{"compound": "wurtzite gallium mononitride", "system": "substitutional Pb impurity at the Ga site (Pb_Ga), charge 0, spin 1/2, about C3v symmetry, nucleus: Ga with 4 N at 1.93 to 1.95 Å, 6.78 Å from the atom with the most spin, mean of 6 alike", "method": "DD-PBE0 on HSE06 geometries", "CQ(⁶⁹Ga) [MHz]": 3.81, "atomic spin population (Voronoi partitioning) [electrons]": 0.001}
{"compound": "β-Ga2O3", "space_group": "C2/m", "system": "Zn on Ga's site next to interstitial Li, charge +1, spin 1/2, on the Ga site with 4 O at a mean 1.84 Å, about C1 symmetry, nucleus: Ga with 4 O at 1.82 to 1.88 Å, 3.12 Å from the atom with the most spin", "method": "HSE06 hybrid DFT", "CQ(⁶⁹Ga) [MHz]": 22.6, "η": 0.82, "atomic spin population (Voronoi partitioning) [electrons]": -0.004, "net s-electron spin within the atom's projector augmented-wave sphere [electrons]": -0.002, "integrated p spin density inside the atomic PAW sphere [electrons]": -0.004, "d-orbital spin population in the atom's PAW sphere [electrons]": 0.001}